DFT results

AgGaP2Se4S2 (C2) by HSE06+D3 → computed electronic band gap 1.7 eV